DFT results

- monoclinic intermetallic TaIr5 (#12): SOGGA electronic density of states near the Fermi level (within about 0.2 eV) 0.858 states/eV per atom
- Ga6P3AsSb2 (P3m1): r²SCANh calculated lowest direct band-gap energy E_dir 0.403 eV
- MgZrIrRh (P-42m): LDA calculated band-gap energy 0.00 eV
- orthorhombic tantalum niobium vanadium nitride TaNb2VN4 (#25): WC average volume per atom 10.2 Å³/atom
- orthorhombic intermetallic W2Ru5Ni (#38), +1% equibiaxial strain in (001): r²SCAN+SOC electronic density of states near the Fermi level (within about 0.2 eV) 0.663 states/eV per atom
- hexagonal intermetallic ScTaCo4Ga2 (#187): N12 electronic density of states near the Fermi level (within about 0.2 eV) 1.026 states/eV per atom, electron spin polarization in an energy window around EF -18.96 %, maximum atom-resolved spin moment 0.315 μB
- tetragonal intermetallic NbMoAl6 (#123), uniaxial strain ∥ [001]: -4.5%, transverse dimensions constant: rVV10 electronic density of states near the Fermi level (within about 0.2 eV) 0.493 states/eV per atom, E(ε) − E(0) 27.41 meV per atom, uniaxial stress σ (positive in tension) -13.11 GPa
- orthorhombic intermetallic Ti3NbMn4 (#47): mBEEF electronic density of states near the Fermi level (within about 0.4 eV) 1.098 states/eV per atom
- monoclinic scandium tantalum cobalt silicide ScTaCoSi2 (#12): r²SCAN distance from cobalt to the closest atom in its first coordination shell 2.217 angstrom, maximum first-shell Co–neighbour separation r_max 2.301 angstrom
- tetragonal intermetallic ZrHfCu (#123): EV93 calculated band-gap energy 0.00 eV
- Pb2SeTe (Cm): HSE conduction-band effective mass 0.19 m0
- Mg2CaBN3 (P63/mmc): GGA-PBEsol elastic stiffness coefficient c33 242.5 GPa, elastic stiffness coefficient c44 20.55 GPa, isotropic Poisson ratio (VRH) 0.358, longitudinal wave velocity of the polycrystalline aggregate 7.182 km s⁻¹, isotropic aggregate VS 3.376 km s⁻¹, ΘD (elastic) 467.2 K